| Crystal | Case | Functional | Remark | E_mix (reference: SnCdO2 and SnMgO2 sheets of the same type) [meV/atom] |
|---|---|---|---|---|
| Sn4MgCd3O8 | isolated sheet | r²SCAN | doubtful: it includes the strain energy of another functional's geometry | 1.665 |